First-principles data

With DFT-HSE06, we obtain for Al incorporated on the Si sublattice (Al_Si) (next to 5 Hf, 3 Pd and 1 Si) in monoclinic PdHf2Si2 in C2/m (1 out of 12) (remark: doubtful: it includes the strain energy of another functional's geometry) a ΔE_sub of 0.60 eV.
With DFT (LDA), we obtain for tetragonal Al3CoRhIr in P4mm (remark: doubtful: it includes the strain energy of another functional's geometry) a formation energy from the elements of -0.92 eV/atom.